formula; functional; remark; result
one O atom on free-standing graphene with a six-atom hole (one ring) whose 6 rim atoms each carry one F; r2SCAN+rVV10; "not checked against measurements; roughly relaxed, and needn't be a minimum or a saddle"; energy relative to the free atom (held at the neck of the widest channel) 1.66 eV
one B atom on free-standing monolayer 1H-MoS2 with two S vacancies, one in each face and as close as they can be; HSE06-D3(BJ) on r2SCAN+rVV10 geometries; "r2SCAN+rVV10 missed the one such barrier measured; bonds of the sheet break open; partly strain, at r2SCAN+rVV10's lattice constant"; "energy relative to the free atom (at the transition state for passing through) -5.30 eV; energy relative to an adatom on the pristine sheet (at the transition state for passing through) -2.34 eV"